Calculated properties

When AgInSO (P2/m) is calculated with WC (remark: doubtful: it includes the strain energy of another functional's geometry), the energy of mixing from AgInO2 and AgInS2 in the R-3m structure is 103.3 meV/atom.